Simulation summary

InGa3O6 (space group R-3), R-3 order with 12% unlike pairs
functional: GFN1-xTB (tight binding)
energy relative to the ordered R3 structure: 22.76 meV per atom